adsorbate-free Cu (111) facet, surface Cu atom (bonded to 9 Cu, and to F of the adsorbate; level with the adsorbate-free surface's top heavy atom; one of 3 alike) beside adsorbed atomic F, at a coverage of 1.14/nm²
functional: PBEsol ΔSCF on r2SCAN+rVV10 geometries
remark: its lab check passed, but had no case like this
Cu 2p3/2 binding energy (referenced to the Fermi level, calibrated to one measured line): 932.34 eV
E_B(Cu 2p3/2) − E_B(substrate Cu 2p3/2): -0.47 eV